DFT results

gaseous Co(C10H16BN4)2 (C10H16BN4 has SMILES Cc1cc(C)n([BH2-]n2nc(C)cc2C)n1) (from the crystal with space group P21/c, Z = 4 per primitive cell) was studied in r2SCAN on an unrelaxed geometry taken from a crystal, where its ΔE(S = 3/2 → S = 1/2) equals 78 kJ/mol and its ΔE(S = 3/2 → S = 5/2) equals 396 kJ/mol.